Simulation summary

otherwise bare GaAs(110), reaction SH* → S* + H* (decomposition of an adsorbed fragment; the group's H moves to a surface As atom that is bonded to its site) at two bonded surface atoms (Ga-SH and As-H), 1.35 nm² slab cell
functional: r2SCAN+rVV10
Bader charge of the reacting Ga atom at the transition state: 0.94 e
Bader charge of the reacting S atom at the transition state: -0.80 e
Bader charge of the reacting H atom at the transition state: -0.01 e

clean GaN(10-10), reaction N2H4(g) → NH2* + NH2* (dissociative adsorption; NH2 goes to the Ga atom and NH2 to the N atom) at two bonded surface atoms (bare Ga and bare N), 1.32 nm² cell
functional: r2SCAN+rVV10
remark: its electronic state is in doubt
Bader charge of the reacting Ga atom at the transition state: 1.81 e